DFT results

Formula	Theory	Remark	Minimum thermal conductivity κ$_{min}$ at 300 K from the Cahill model [W/m-K]	Cahill–Pohl κ$_{min}$(T → ∞) [W/m-K]	Speed of sound (longitudinal) [km/s]	Transverse sound speed c$_{T}$ [km/s]
a-La$_{20.1}$Pb$_{7.6}$Hf$_{6.8}$Bi$_{5.6}$O$_{59.8}$	r²SCAN+rVV10	a learned potential made the glass	0.58	0.61	3.60	1.85
amorphous La53Si26Al21 oxide	r²SCAN+rVV10	a learned potential made the glass	0.85	0.94	4.96	2.53
a-GeSbSe (atomic ratio Ge:Sb:Se = 35:35:30)	r²SCAN+rVV10	a learned potential made the glass; its conductivities tend to be high	0.36	0.37	2.91	1.62
amorphous Al85W15 oxide	r²SCAN+rVV10	a learned potential made the glass	1.2	1.4	6.26	3.48
a-Si$_{33.7}$Al$_{7.4}$O$_{19.4}$N$_{39.4}$	r²SCAN+rVV10	a learned potential made the glass	1.5	2.2	9.26	5.34
a-SbTeSe (atomic ratio Sb:Te:Se = 17:47:36)	r²SCAN+rVV10	a learned potential made the glass; its conductivities tend to be high	0.23	0.24	2.15	1.12
a-SiB$_{1.474}$C$_{2.789}$ (2.455 g/cc)	r²SCAN+rVV10	a learned potential made the glass	1.7	2.9	11.0	6.58
a-Si$_{29.5}$Ca$_{13.2}$O$_{27.5}$N$_{29.8}$	r²SCAN+rVV10	a learned potential made the glass	1.2	1.5	7.14	3.99